crystal, symmetry, case, method, remark, formation enthalpy [eV per atom]
monoclinic CAsF5N2OS2, #14, -, vdW-DF, -, -1.0
trigonal CdBAsO5, #152, -, DFT (PBEsol), -, -1.6
monoclinic C6H2Br4, #14, -, HSE06+D3(BJ), doubtful: it includes the strain energy of another functional's geometry, 0.0
orthorhombic Ga2BPAs2, #44, -, rSCAN, doubtful: it includes the strain energy of another functional's geometry, -0.2
orthorhombic VIr2, #63, -, MS1, doubtful: it includes the strain energy of another functional's geometry, -0.5
V4Mo3Ru, P4/mmm, -, DFT (PBEsol), -, -0.2
Ca2RuCu3O6, C2/m, -, r2SCAN meta-GGA, -, -1.7
orthorhombic Li2Ba2AsBi, #38, -, HSE06 hybrid DFT, -, -1.1
tetragonal ScSn2TaO6, #123, -, DFT-LDA, doubtful: it includes the strain energy of another functional's geometry, -2.7
orthorhombic ordered Sr0.5Ca0.5Bi3, #65, ordered variant in Cmmm, MACE-MPA-0 (machine-learned potential), -, -0.4
monoclinic CaMg3Hf4Co6, #6, -, vdW-DF2, -, -0.2
orthorhombic Ag2ZnBr4, #39, -, DFT (PBEsol), -, -0.6
cubic TiFeNiAl, #216, -, mBEEF, doubtful, -0.6
SrCaWO5, P1, -, HSE06 hybrid DFT, -, -2.7
orthorhombic SrHgGeSe4, #40, -, DFT (PBEsol), -, -0.8
SrEuAg2Cu2Ge4, C222, -, r2SCAN meta-GGA, -, -0.4